DFT results

At the RPBE//r2SCAN+rVV10 level, the reaction Hf* + 4 F* + 3 H(Me2amd)(g) → Hf vacancy + HfF(Me2amd)3(g) + 3 HF(g) (Me2amd = N,N'-dimethylacetamidinate) at a top Hf atom (originally bonded to 6 F) on HfF4(100) surface (1.52 nm² cell) (remark: r2SCAN+rVV10 missed its lab check on which materials etch) shows an overall reaction energy per atom removed of 3.19 eV.
At the ωB97M-V//r2SCAN+rVV10 level, the reaction Al* + 3 F* + 2 NH3(g) → Al vacancy + AlF3(NH3)2(g) at a top Al atom (originally bonded to 2 O and 2 F) on amorphous Al2O3 with 7.2 F per nm² (1.11 nm² cell) (remark: not checked against measurements; one patch of a glass that a learned potential made; the surface is metastable, as it has a lower form) shows an overall reaction energy per atom removed of 0.44 eV.